Q: What does r²SCAN give for Sr3Pd2As2 (space group C2/m, #12)?
A: The magnetic moment per atom is 0.1 Bohr magnetons per atom.

Q: What does rev-vdW-DF2 give for TlBaOBr (space group C2/m, #12)?
A: The magnetic moment per atom is 0.0 Bohr magnetons per atom.

Q: What does GGA-PBE give for Al Σ5(310) GB + Ca + H?
A: The excess energy per unit grain boundary area is -0.780 J m⁻², the segregation energy E_seg is -0.999 eV per solute, the segregation energy of the most weakly bound solute is -0.488 eV and the GB expansion δz is 1.39 Å.

Task: estimate the r²SCAN result for CaPdSb (space group F-43m, #216).
Answer: calculated E_gap 0.0 eV

Q: What does r2SCAN+rVV10 give for Ga4SbAs3 (space group P2221, #17)?
A: The formation energy per atom is -0.4 eV/atom.

Q: What does r²SCAN give for LaUTe2 (space group P4/mmm, #123)?
A: The cell volume per atom is 33 Å³ per atom.

Q: What does r²SCAN give for ZrIr2 (space group I-42d, #122) (no spin)?
A: The density ρ is 15.75 g/cc, the E_coh per atom is 7.44 eV/atom and the total density of states (TDOS) at E_F is 0.904 per eV per atom.

Q: What does HSE06 give for K3TeCl (space group Pnma, #62)?
A: The calculated E_gap is 2.8 eV.

Q: What does an optimally tuned hybrid (PBE-based) give for Na3MoO4Br (space group P4/nmm)?
A: The optimally tuned α_SR is 55.0 % and the position variance ⟨r²⟩ − ⟨r⟩² of the tuning Wannier function is 1.64 Å².

Task: estimate the VASP (PBE) result for an impurity atom of zinc in the Al14Ga22N36 lattice.
Answer: E_t − E_v 0.3615 eV, hole capture barrier ΔE_b 0.181 eV, DLTS peak position 193 K and energy of the luminescence band 3.66 eV

Q: What does r2SCAN+rVV10 give for the (110) facet of YScAu2 (space group Fm-3m, #225)?
A: The surface energy is 1.3 J m⁻².

Q: What does VASP (PBE) give for the NV⁻ center in 3C-SiC with Ge at the cap site under (−1, −1, +0.5)% strain?
A: The D is 1811 MHz, the A_iso(¹³C, C1) is 45.3 MHz and the ¹³C hyperfine dipole–dipole term b at the C1 position is 22.7 MHz.